crystal & space group & method & bulk modulus B [GPa] \\
\hline
Nb2O5 & P64 & r2SCAN & 28 \\